Computed values

Within hybrid DFT (HSE06), an erbium dopant on a carbon site in 3C-SiC (remark: a less sure level; may be too deep; a lower state may be missing; a charge may not be stable; not checked against measurements; 4f levels left out) is found to have a (+1/0) CTL above the VBM of 1.82 eV and a donor ionization energy (+1/0) of 0.41 eV. Experimentally, SiC (4H, P63mc) has a defect level above the valence band of 0.75 eV (for Er, donor, DLTS).
Within HISS, a Cu-on-Si substitution (Cu_Si) in quartz (SiO2) (P3_221, no. 154) (overall spin moment 3 μB when the defect charge is 0, 2 μB when it is -1) (remark: this method missed its lab check) is found to have an acceptor ionization energy (0/-1) of 2.26 eV and a (0/-1) CTL below the CBM of 6.71 eV.
Within DFT (r2SCAN), Rh on a lattice site (Rh_Si) in diamond cubic Si (overall spin moment 1 μB when the defect charge is 0, 0 μB when it is -1) (remark: this method missed its lab check) is found to have an acceptor ionization energy (0/-1) of 0.74 eV and a (0/-1) CTL below the CBM of 0.04 eV. Measurements on Si (Fd-3m) find a defect level below the conduction band of 0.32 eV (for Rh, acceptor, substitutional) and a defect level below the conduction band of 0.31 eV (for Rh, acceptor, substitutional).
Within DD-PBE0 on r2SCAN geometries, a single interstitial Cu atom in a-As2Se3 (energetically preferred site of each cell, arithmetic mean over cells) (remark: not checked against measurements; a learned potential made the glass; the guest binds to a flaw of the glass in some cells) is found to have a (+1/-1) CTL above the VBM of 0.96 eV.
Within DD-r2SCAN, an O self-interstitial (O_i) in monoclinic HfO2 (P2_1/c, no. 14) (ground-state structure at each charge state q) (remark: not checked against measurements) is found to have a (0/-2) CTL above the VBM of 2.89 eV, a pressure coefficient of ε(0/-2) − EV of 4 meV/GPa and a pressure coefficient of the (0/-2) transition level relative to the conduction band, as depth below the CBM of 4 meV/GPa.
S site substituted by O2 in free-standing 2D 1T-HfS2 was studied in hybrid DFT (HSE06) (remark: the defect holds the carrier little better than the perfect sheet does; the carrier is lower when delocalised; the same atoms are lower as another defect; one charge is never the lowest in HSE06 (negative U); such values missed their lab check), where its (+1/0) CTL above the VBM equals -0.24 eV, its donor ionization energy (+1/0) equals 2.42 eV and its charge-state transition energy E(+1/0) on the absolute vacuum scale equals -7.29 eV.
Interstitial Ni in Ta3N5 (Cmcm) was studied in hybrid DFT (HSE06) (remark: a lower state may be missing; less sure for a partly filled d or f shell; this method missed its lab check), where its (+2/+1) CTL above the VBM equals 1.19 eV and its (+2/+1) CTL below the CBM equals 1.08 eV.
Within hybrid DFT (HSE06), a vacancy of Al next to a vacancy of As in zinc-blende AlAs (F-43m) (in its lowest form at each charge) (remark: not checked against measurements) is found to have a (0/-2) CTL above the VBM of 1.19 eV, a pressure coefficient of ε(0/-2) − EV of -84 meV/GPa and a pressure coefficient of the (0/-2) transition level relative to the conduction band, as depth below the CBM of 63 meV/GPa.